With HSE06 hybrid DFT, we obtain for interstitial Ru in monoclinic HfO2 (space group P21/c) (net spin 0 μB at charge 0 and 1 μB at charge -1, in a metastable form at charge 0) (remark: a lower electronic state was found; one charge is never the lowest (negative U); such barriers missed their lab check, and real ones can be far lower) a classical electron-capture energy barrier from the crossing of the configuration-coordinate curves, initial charge 0 of 0.02 eV and an activation barrier for capture of an electron at charge 0, Marcus model of 0.01 eV.